Simulation summary

Task: estimate the rVV10 result for Cr substituting for Ta in HfZrTaS6 [P3m1] (1 in 4).
Answer: average DOS within approximately ±0.4 eV of the Fermi level 0.262 states/eV per atom, spin polarization near EF 0.89 % and largest local magnetic moment (spin contribution) 2.746 μB

Task: estimate the r2SCAN+SOC result for neutral V(Mo) (site 2 of 4) in cubic TaMo15 [Pm-3m, No. 221] (periodic cell with 32 atoms).
Answer: average DOS within approximately ±0.4 eV of the Fermi level 0.574 states/eV per atom

Q: What does r2SCAN+D3(BJ) give for Al substituting for Mg in CaMgCu [Pbcm] (1 in 8)?
A: The average DOS within approximately ±0.4 eV of the Fermi level is 0.474 states/eV per atom.

Q: What does HSE06 give for a neutral In-on-Rh antisite in YRhInGa4 [P4/mmm] (28-atom cell)?
A: The average DOS within approximately ±0.4 eV of the Fermi level is 0.300 states/eV per atom.

Q: What does HSE06 give for a neutral Ni vacancy (site 1 of 3) in TaRhNi2 [Amm2] (32-atom cell)?
A: The average DOS within approximately ±0.4 eV of the Fermi level is 0.279 states/eV per atom.

Task: estimate the HISS result for Ga(B) (3-fold site) in orthorhombic TaMn2B4 [Immm, No. 71] (1 in every 20 substituted).
Answer: average DOS within approximately ±0.4 eV of the Fermi level 0.202 states/eV per atom, spin polarization near EF -0.69 %, cell spin magnetic moment 29.41 μB and largest local magnetic moment (spin contribution) 3.194 μB

Task: estimate the vdW-DF2 result for Hf3Ta3Zr2V [R3].
Answer: average DOS within approximately ±0.4 eV of the Fermi level 1.287 states/eV per atom

Q: What does PBEsol give for Se(P) in tetragonal Cu5AlP [P4/mmm, No. 123] (1 in every 4 substituted)?
A: The average DOS within approximately ±0.4 eV of the Fermi level is 0.315 states/eV per atom.

Q: What does HSEsol give for Bi(Sc) (14-fold site) in orthorhombic Sc3GeN [Cmcm, No. 63] (1 in every 18 substituted)?
A: The average DOS within approximately ±0.4 eV of the Fermi level is 0.427 states/eV per atom.

Q: What does PBEsol give for neutral V(Ir) in rhombohedral La8Ir3Te4Se [R-3m, No. 166] (periodic cell with 32 atoms)?
A: The average DOS within approximately ±0.4 eV of the Fermi level is 0.784 states/eV per atom.

Q: What does r2SCAN give for orthorhombic Ba2Au3Ge [Pmm2, No. 25]?
A: The average DOS within approximately ±0.4 eV of the Fermi level is 0.501 states/eV per atom.

Task: estimate the BEEF-vdW result for Pt(Cu) in trigonal Ni3Cu2Ga [P-3m1, No. 164] (1 in every 12 substituted).
Answer: average DOS within approximately ±0.4 eV of the Fermi level 0.524 states/eV per atom

Q: What does r2SCAN give for neutral Fe(Ti) (site 2 of 2) in trigonal Ti3FeS6 [P-31c, No. 163] (periodic cell with 40 atoms)?
A: The average DOS within approximately ±0.4 eV of the Fermi level is 0.462 states/eV per atom, the spin polarization near EF is -46.97 %, the cell spin magnetic moment is 19.76 μB and the largest local magnetic moment (spin contribution) is 3.530 μB.

Task: estimate the r2SCAN+rVV10+SOC result for neutral Zr(Cu) in tetragonal Zr2CuAs4 [P-4m2, No. 115] (periodic cell with 28 atoms).
Answer: average DOS within approximately ±0.4 eV of the Fermi level 0.299 states/eV per atom

Task: estimate the PBEsol result for tetragonal Ir4Pt2AlCo5 [I4/mmm, No. 139] (remark: doubtful).
Answer: average DOS within approximately ±0.4 eV of the Fermi level 1.203 states/eV per atom, spin polarization near EF -6.91 %, isotropic shear modulus μ (Hill approximation) 137.5 GPa, polycrystalline Young's modulus (Hill) 351.3 GPa, Γ-point frequency of the computational cell's topmost phonon branch 349.1 cm^-1 and largest local magnetic moment (spin contribution) 1.620 μB

Task: estimate the optB88-vdW result for a neutral Au vacancy (next to 3 In and 6 Sc) in ScAuIn [P-62m] (27-atom cell).
Answer: average DOS within approximately ±0.4 eV of the Fermi level 0.503 states/eV per atom